Task: estimate the HSE06 result for Al/Cl co-substituted tetragonal ZrO2 of space group P42/nmc, with Al on 6.25% of cation sites and Cl on 3.12% of anion sites (cell and ions relaxed to zero stress, single Zr30Al2O62Cl2 SQS cell) (remark: the same calculation in r2SCAN+rVV10 missed its lab check; the tetragonal cell is distorted, and is tetragonal only on average).
Answer: ⟨ε^S⟩, static relative permittivity 37.8, smallest principal value of ε_r^S (static) 18.3, intermediate principal value of the clamped static dielectric tensor 47.2 and maximum principal value of the clamped static dielectric tensor (constant strain) 47.9